1. tetragonal Sc2PAs (P4/mmm), neutral point defect Li_i, 32-atom cell: HISS D(E) averaged from about 0.4 eV below to about 0.4 eV above EF 0.103 states/eV per atom
2. Sc2HfIn (P4/mmm): r2SCAN D(E) averaged from about 0.4 eV below to about 0.4 eV above EF 0.918 states/eV per atom